Simulation summary

## PdNiCuSn (space group Pmmm)
HSE06 results
polycrystalline transverse sound velocity: 2.348 km/s
Debye temperature (elastic): 323.6 K

## Sb2S2Se (space group R-3m)
r2SCAN+D3(BJ) results
single-crystal elastic constant C33: 38.82 GPa
single-crystal elastic constant C44: 19.41 GPa
Poisson's ratio from the Hill-averaged bulk and shear moduli: 0.246

## K2CO3 (space group P21/m), in the unit cell of Ag2CO3
r2SCAN results
remark: doubtful
direction-averaged hole mass m_h (harmonic mean): 2.917 mₑ

## HgCdZn2TeSe3 (space group Pm)
HSE06 results
mean atomic volume: 28 Å³ per atom